| formula | symmetry | case | functional | remark | result | measured |
|---|---|---|---|---|---|---|
| Ga2GeTe | I-42d | - | HSE | - | computed Eg 1.0 eV | - |
| Au3In2Sb | No. 63 | (010) face, film thickness 3.7 Å | HSE | - | computed Eg 0.0 eV | - |
| CSi4 | No. 141 | phosphorus substituting for silicon (PSi) (next to 2 C), 1 of 40 replaced | r²SCAN | - | unit-cell edge length a 3.527 Å; c-axis lattice parameter 25.30 Å; average bond length at the dopant site (2 nearest neighbors) 1.994 Å; relative variation of the volume per atom -0.191 % | - |
| Co5NiPt6 | No. 71 | (001) face, film thickness 16.9 Å | GGA-PBEsol | - | surface energy 2.6 J m⁻² | - |
| CoCu6Ni | No. 160 | (11-20) face, film thickness 3.7 Å | r²SCAN | - | DOS within ~0.2 eV of EF 0.451 states/eV per atom; spin polarisation of the electronic states near the Fermi level -27.84 %; maximum spin magnetic moment on a single atom 2.095 Bohr magnetons | - |
| iridium monoboride | No. 187 | - | r²SCAN | - | unit-cell edge length a 3.034 Å; c-axis lattice parameter 2.698 Å; calculated density 15.67 g/cm^3; nearest-neighbor distance averaged over all atoms 2.211 Å; separation of the closest pair of atoms 2.211 Å | a = 2.815, c = 2.823 Å (WC type) |
| CoPdNi2 | I-4m2 | (100) surface, 7.1 Å film | rMS-RPBEl | - | electron work function 4.6 eV | - |
| Al5W | No. 182 | niobium substituting for aluminum (NbAl) (site 3 of 3), 1 of 30 replaced | HSE | - | DOS within ~0.4 eV of EF 0.198 states/eV per atom | - |
| As4Ba3P2Sr3 | No. 189 | neutral copper at an interstitial site (Cu_i), supercell of 36 atoms | HSE | - | computed widest DOS gap near the Fermi level EF 0.655 eV; computed HOMO-LUMO gap 0.000 eV | - |
| FPRuSr | No. 129 | (100) face, film thickness 4.0 Å | PET-MAD-S 1.6 (machine-learned potential) | - | surface energy 1.2 J m⁻² | - |
| Al2CGa | No. 194 | - | r²SCAN | - | DOS within ~0.2 eV of EF 0.168 states/eV per atom | - |
| Co2IrRh | No. 119 | - | rev-vdW-DF2 | - | total magnetic moment per atom 0.6 Bohr magnetons per atom | - |
| Co4Cu2Ni | No. 12 | - | PET-OMat-S (machine-learned potential) | - | aggregate shear-wave velocity VS 2.950 km/s; Debye temperature from elastic wave velocities 439.8 K | - |
| P2S7 | P-1 | Cl substituting for S (site 3 of 7), 1 in 28 | PBEsol+D3(BJ) | - | computed HOMO-LUMO gap 0.605 eV | - |
| Ba2SbSnP | P21/m | - | HSE | - | computed Eg 0.4 eV | - |
| As5Ga8P2Sb | No. 6 | zinc substituting for gallium (ZnGa) (site 5 of 8), 1 of 16 replaced | r2SCAN+rVV10+SOC | - | computed widest DOS gap near the Fermi level EF 0.407 eV; computed HOMO-LUMO gap 0.000 eV | - |
| cadmium metagermanate perovskite | No. 62 | (001) face, film thickness 10.5 Å | MACE-MPA-0 (machine-learned potential) | - | surface energy 0.7 J m⁻² | - |
| Fe4Si2Zr | No. 136 | (001) face, film thickness 9.2 Å | r2SCAN+rVV10 | - | electron work function 4.6 eV | - |
| Co2Ir2TiZn2Zr | No. 115 | scandium substituting for titanium (ScTi), 1 of 4 replaced | GGA-PBEsol | doubtful: the average over energy may be far from the value at the Fermi level itself, and can even change the other way | DOS within ~0.4 eV of EF 0.393 states/eV per atom | - |
| cobalt monosilicide | No. 62 | (100) face, film thickness 10.6 Å | r²SCAN | - | total magnetic moment per atom 0.5 Bohr magnetons per atom | - |
| MoS4Ta | No. 187 | arsenic substituting for sulfur (AsS) (next to 3 Mo), 1 of 16 replaced | r2SCAN-L | - | DOS within ~0.4 eV of EF 0.515 states/eV per atom | - |
| lanthanum yttrium sulfide | No. 11 | - | HSE | - | unit-cell edge length a 7.900 Å; lattice parameter b 4.006 Å; c-axis lattice parameter 7.939 Å; calculated density 4.298 g/cm^3; nearest-neighbor distance averaged over all atoms 2.723 Å; conventional-cell β 94.83 deg | - |
| Ti2FeIn | - | (110) film, about 8 Å thick (on the ordered crystal's own axes), with Al for the outermost In | DFT-LDA | - | DOS within ~0.2 eV of EF 0.982 states/eV per atom | - |
| AlBaPdSr | No. 160 | - | GGA-PBEsol | - | DOS within ~0.2 eV of EF 0.945 states/eV per atom; average band velocity magnitude at EF 3.206 10⁵ m/s; isotropic shear modulus μ (Hill approximation) 4.08 GPa; aggregate Young's modulus Y (VRH) 11.48 GPa; elastic tensor component C11 35.97 GPa; elastic tensor component C12 31.41 GPa | - |